DFT results

At the r²SCAN on r²SCAN+rVV10 geometries level, a free-standing (001) film of 6 cation layers cut from antipolar orthorhombic (Pbca) Hf0.5Zr0.5O2 (indexed on a 10.0 × 5.2 × 5.1 Å cell, Hf and Zr in alternate planes, bare, doped with 1 La for Hf and 1 interstitial H per 53 Å² cell, dopants in the second cation layer) (remark: not checked against measurements) shows an energy of solution of hexagonal La2O3 with uptake of H2O and formation of monoclinic HfO2 of -0.742 eV per La and a doping-induced change in the vacuum level difference (dopant-side surface minus opposite surface) of -0.04 eV.
At the PBEsol on r²SCAN+rVV10 geometries level, an unsupported 6-cation-layer HfO2 (-111) slab cleaved from the monoclinic P21/c phase (2 H2O on each face, 2 La_Hf + 1 V_O per 44 Å² cell, dopants mid-film) (remark: not checked against measurements) shows an energy to incorporate lanthanum from hexagonal La2O3 while expelling monoclinic HfO2 of 0.961 eV per La.
At the one-shot HSE06 on r²SCAN+rVV10 orbitals and geometries level, an unsupported 6-cation-layer ZrO2 (001) slab cleaved from the monoclinic P21/c phase (2×1 cell with bare faces: 1 La substituted for Zr, 1 H_i, 54 Å² cell, dopant layer = 2nd cation layer from the surface) (remark: not checked against measurements) shows an energy of solution of hexagonal La2O3 with uptake of H2O and formation of monoclinic ZrO2 of -0.593 eV per La.